Simulation summary

monoclinic hafnium dioxide [P21/c, #14], As at the O position, charge 0, spin 1/2, on the O site with 3 Hf at a mean 2.08 Å, about C1 symmetry, nucleus: Hf with 6 O at 2.06 to 2.28 Å and 1 As at 2.50 Å, 2.5 Å from the atom with the most spin by PBEsol on HSE06 geometries (remark: this charge is never the stable one) => atomic spin population (Voronoi partitioning) 0.069 electrons
silicon-I, substitutional Cu, charge +1, spin 1, about C3v symmetry, nucleus: Si with 4 Si at 2.35 to 2.36 Å, 3.85 Å from the atom with the most spin, mean of 6 alike by HSE06 (remark: the ground state is unsure) => atomic spin population (Voronoi partitioning) 0.036 electrons, integrated s spin density inside the atomic PAW sphere 0.001 electrons, p-orbital spin population in the atom's PAW sphere 0.012 electrons, atomic d spin population ρd (PAW sphere) 0.003 electrons